Computed values

| Formula | Case | Method | Remark | Result |
|---|---|---|---|---|
| the reaction SiHI* → SiI* + H* on Si-terminated IrSi(011) (axes b < a < c) | - | r2SCAN+rVV10//rev-vdW-DF2 | not checked against measurements; an adsorbate has partly split | reaction energy (each species adsorbed separately) 0.17 eV |
| the reaction Rh(acac)2* + O* → Rh(CH3C(O)CHC(CH2)O)(acac)* + OH* on Rh(211) | acac: acetylacetonate | optB88-vdW//rev-vdW-DF2 | this method puts whole depositions too far uphill | reaction energy (each species adsorbed separately) -0.49 eV |
| the reaction WO2I2* → WOI2* + O* on W(110) | - | rev-vdW-DF2 | this method puts whole depositions too far uphill | reaction energy (each species adsorbed separately) -0.36 eV |
| MoSi₂(110) surface step CH₃CH(a) → CH₃C(a) + H(a) (tetragonal phase, Mo/Si-terminated) | - | RPBE//rev-vdW-DF2 | not checked against measurements | reaction energy (each species adsorbed separately) -0.44 eV |
| reaction Ni(CH2CHCH)(Cp)* → Ni(Cp)* + CH2CHCH* on Al/Ni-terminated NiAl(110) | - | RPBE//rev-vdW-DF2 | this method puts whole depositions too far uphill | reaction energy (each species adsorbed separately) -0.27 eV |
| bare Cu(111) surface | reaction PhSH → SH* + C6H5* (PhSH = benzenethiol), surface cell area 0.88 nm² | rev-vdW-DF2//r2SCAN+rVV10 | not checked against measurements | reaction energy (from the separated reactants to the adsorbed products) -0.85 eV |
| amorphous Si₂N₂O surface model with NH₂, OH and NH groups at respective areal densities of 1.7, 3.4 and 3.4 nm⁻² | reaction O-H* + GeCl4 → O-GeCl3* + HCl, surface cell area 1.18 nm² | HSE06-D3(BJ)//r2SCAN+rVV10 | not checked against measurements; its edge-sharing tetrahedra may be unusually reactive; one patch of a glass that a learned potential made; the slab has a lower form | reaction energy (from the separated reactants to the separated products) -0.23 eV |
| reaction Mo(EtCp)2* + H* → Mo(EtCp)* + EtCpH* on Mo(110) | EtCpH: 1-ethylcyclopentadiene | optB88-vdW//rev-vdW-DF2 | this method puts whole depositions too far uphill | reaction energy (each species adsorbed separately) 0.74 eV |
| bond scission in adsorbed CHCCHC to give 2 CHC* on Ru(101̄5) | - | rev-vdW-DF2 | not checked against measurements | reaction energy (each species adsorbed separately) -1.03 eV |
| amorphous-phase Al₂SiO₅ | reaction Si-O + NH3 → Si-NH2 + H-O of one molecule with one Si-O bond, for cleavage of an individual 1.57 Å Si–O bond chosen for a low-lying transition state, target Si bearing 4 O, departing O shared by 1 Si and 1 Al, bridging angle 147° | r2SCAN on r2SCAN+rVV10 geometries | the same calculation in r2SCAN+rVV10 missed its lab check on reaction energies; a learned potential made the glass; other bonds change too; the search is unsure in glasses with a metal; the attacked bond doesn't fully break | reaction energy (from the free gas and the empty glass, negative if favourable) 0.40 eV |
| reaction Hf(HN(CH3)2)(N(CH3)2)N* → Hf(N(CH3)2)N* + HN(CH3)2* on Hf/N-terminated HfN(100) | - | RPBE//rev-vdW-DF2 | this method puts whole depositions too far uphill; the program warned about an electronic state | reaction energy (each species adsorbed separately) 0.58 eV |
| the reaction Al(CH3CH(CH2)CH3)2I* → Al(CH3CH(CH2)CH3)2* + I* on Al-terminated Al3Ta(110) | - | RPBE//rev-vdW-DF2 | this method puts whole depositions too far uphill | reaction energy (each species adsorbed separately) 0.06 eV |